crystal  case  theory  remark  result
gas-phase reaction Ga(NHMe)3 → GaH(NHMe)2 + HN=CH2  -  ωB97M-V//PBE0-D3(BJ)  not checked against measurements  ΔH(298 K) of reaction 120.6 kJ mol⁻¹; Gibbs free energy of reaction at 298 K and 1 bar 74 kJ mol⁻¹; Gibbs free energy of reaction at 500 K and 1 bar 40 kJ mol⁻¹; Gibbs free energy of reaction at 700 K and 1 bar 6 kJ mol⁻¹
gas-phase reaction MgCp2 + H2O → MgCp(OH) + CpH  -  ωB97M-V//PBE0-D3(BJ)  not checked against measurements  ΔH(298 K) of reaction 38.5 kJ mol⁻¹; Gibbs free energy of reaction at 298 K and 1 bar 22 kJ mol⁻¹; Gibbs free energy of reaction at 500 K and 1 bar 11 kJ mol⁻¹; Gibbs free energy of reaction at 700 K and 1 bar 0.0 kJ mol⁻¹
gas-phase reaction Al(CH3CH(CH2)CH3)2Cl → AlCl + CH3CH(CH3)CH2CH2CH(CH3)CH3  -  PBE0-D3(BJ)  not checked against measurements  enthalpy change for the reaction at 298 K 98.2 kJ mol⁻¹; ΔS_reaction (T = 298 K, P = 1 bar) 140 J/(mol K)
gas-phase reaction MoO2I2 → MoO2I + I  -  RPBE//PBE0-D3(BJ)  not checked against measurements  enthalpy change for the reaction at 298 K 266.2 kJ mol⁻¹
gas-phase protolysis Mo(N(CH3)2)4 + HCl → Mo(N(CH3)2)3Cl + HN(CH3)2  -  PW6B95-D3(BJ)//ωB97X-D3(BJ)  the same calculation in ωB97M-V missed its lab check on transition metals' reaction enthalpies  molar reaction enthalpy Δ_rH at T = 298 K -69.3 kJ mol⁻¹
gas-phase reaction Ru(C2H5)Cp(CO)2 + Si(O)(OSiH3)3 → Ru(CH3CH)Cp(CO)2 + Si(OH)(OSiH3)3  second reactant: a molecular model of a non-bridging oxygen, which is an Si-O radical; surface modeled: silica  PW6B95-D3(BJ)//ωB97X-D3(BJ)  not checked against measurements  molar reaction enthalpy Δ_rH at T = 298 K -101.0 kJ mol⁻¹
the gas-phase reaction Ge(NHtBu)4 → Ge(NH2)(NHtBu)3 + Me2C=CH2  -  ωB97M-V//PBE0-D3(BJ)  not checked against measurements  ΔH(298 K) of reaction 59.8 kJ mol⁻¹; Gibbs free energy of reaction at 298 K and 1 bar 1 kJ mol⁻¹; Gibbs free energy of reaction at 500 K and 1 bar -41 kJ mol⁻¹; Gibbs free energy of reaction at 700 K and 1 bar -82 kJ mol⁻¹
the gas-phase protolysis NiCl2 + HCOOH → Ni(HCOO)Cl + HCl  -  ωB97M-V//ωB97X-D3(BJ)  this method missed its lab check on transition metals' reaction enthalpies  molar reaction enthalpy Δ_rH at T = 298 K 0.9 kJ mol⁻¹; reaction Gibbs free energy (T = 100 °C, p = 1 bar) 0.8 kJ mol⁻¹; reaction Gibbs free energy (T = 200 °C, p = 1 bar) 0.7 kJ mol⁻¹; reaction Gibbs free energy (T = 300 °C, p = 1 bar) 0.5 kJ mol⁻¹; reaction Gibbs free energy (T = 400 °C, p = 1 bar) 0.3 kJ mol⁻¹
gas-phase reaction CH2CNH → CH2CN + H  -  CCSD(T)//PBE0-D3(BJ)  -  enthalpy change for the reaction at 298 K 289.0 kJ mol⁻¹
the gas-phase reaction CHCCHCHCCH → CHCCHCCCH + H  -  rev-vdW-DF2//PBE0-D3(BJ)  -  enthalpy change for the reaction at 298 K 406.1 kJ mol⁻¹
the gas-phase reaction CH2CHCCH → CHCHCCH + H  -  RPBE//PBE0-D3(BJ)  not checked against measurements  enthalpy change for the reaction at 298 K 445.8 kJ mol⁻¹
gas-phase reaction W((CH3)3CN)2(N(CH3)2)2 → W((CH3)3CN)(N(CH3)2)2 + (CH3)3CN  -  rev-vdW-DF2//PBE0-D3(BJ)  not checked against measurements; a species has a lower, rearranged form  enthalpy change for the reaction at 298 K 525.5 kJ mol⁻¹